Computed values

| compound | symmetry | case | functional | remark | electron affinity χ [eV] | observed |
|---|---|---|---|---|---|---|
| rhombohedral B₂NP | R3m, rhombohedral | (112̄0) facet, d_slab = 7.3 Å | GGA-PBE | - | 4.81 | - |
| rock-salt ZnO | Fm3̄m, cubic | (001) facet, d_slab = 12.8 Å | PBE0@PBE | - | 3.63 | ZnO (phase not stated): electron affinity = 4.1 eV (from conduction band level) |
| trigonal In₂GaAs₃ | P3m1, trigonal | (112̄0) facet, d_slab = 6.3 Å | DFT-LDA | - | 4.71 | - |
| orthorhombic MgGeN₂ | - | (100) facet, d_slab = 5.5 Å | GGA-PBEsol | - | 3.43 | - |
| PbCl₂ | - | isolated sheet | LAK | - | 4.03 | - |
| monoclinic Sc₃AlN₄ | C2/m, monoclinic | (010) facet, d_slab = 4.6 Å | DFT-LDA | - | 3.60 | - |
| trigonal CdHgTe₂ | P3m1, trigonal | (112̄0) facet, d_slab = 4.6 Å | GGA-PBEsol | - | 3.42 | - |
| Si | - | (001) facet, hydrogen-terminated film, 9.5 Å thick | HSE06@PBE | - | 3.51 | - |
| InGa3AlAs5 | Imm2 | (010) surface, 4.1 Å film | GGA-PBEsol | - | 3.81 | - |
| orthorhombic GeTe | Pnma, orthorhombic | (001) facet, d_slab = 6.4 Å | DFT-LDA | - | 4.23 | GeTe (R3m): electron affinity = 4.2 eV (2e+20 carriers per cm³, from Al-Al2O3-GeTe junction, tunnelling) |
| Zn3SeTe2 | Imm2 | (100) surface, 6.3 Å film | GGA-PBEsol | - | 3.77 | - |
| InTe | - | Sn atom occupying an In lattice site in a sheet, 1 in every 18 substituted | HSE | - | 3.89 | - |
| MgSnN2 | R3m | (11-20) surface, 6.8 Å film | r²SCAN+rVV10 | - | 4.64 | - |
| tetragonal Pb₂SSe | P4/nmm, tetragonal | (100) facet, d_slab = 8.6 Å | HSE06@PBE | - | 3.32 | - |
| monoclinic In₄TeSe₂S | Pm, monoclinic | isolated sheet, layer number N = 1 | DFT-LDA | doubtful | 4.76 | - |
| orthorhombic Na₄ZnCdS₄ | I222, orthorhombic | (001) facet, d_slab = 21.8 Å | HSE06@PBE | - | 2.45 | - |
| rhombohedral MgCd₃ZnTe₅ | R3m, rhombohedral | (112̄0) facet, d_slab = 6.8 Å | PBEsol+D3(BJ) | - | 3.39 | - |
| rhombohedral ScInO₃ | R3̄, rhombohedral | (0001) facet, d_slab = 18.9 Å | r²SCAN+rVV10 | - | 2.89 | - |
| rhombohedral GaAlO₃ | R3c, rhombohedral | (112̄0) facet, d_slab = 7.4 Å | PBEsol+D3 | - | 4.97 | - |
| Ga2Te3 | R-3m | (11-20) surface, 4.1 Å film | GGA-PBEsol | - | 4.35 | - |
| GeSi5 | Imm2 | (100) surface, 7.8 Å film, hydrogen-capped | GGA-PBEsol | - | 3.41 | - |
| trigonal K₃BrI₂ | P3̄m1, trigonal | (101̄0) facet, d_slab = 8.6 Å | GGA-PBE | - | 1.56 | - |
| rutile GeO₂ | P4₂/mnm, tetragonal | (001) facet, d_slab = 4.3 Å | GGA-PBEsol | - | 6.34 | - |
| tetragonal LaSH | P4/nmm, tetragonal | (100) facet, d_slab = 8.1 Å | r²SCAN+SOC | - | 2.68 | - |